The band of the Si-O stretch of OH bonded to Si (mixed with the motion of the slab's own bonds; 2 modes per cell) at the reacting site before the step O-HfI3* + H → O-HfI2* + HI (earlier: HfI4 binds at O-H and loses I as HI) on SiO₂(101) (α-cristobalite, 4.9 single silanols/nm²) (1.6 nm² cell) was studied in r²SCAN+rVV10 (remark: not checked against measurements), where its infrared intensity per cell for polarization perpendicular to the surface equals 34 km/mol.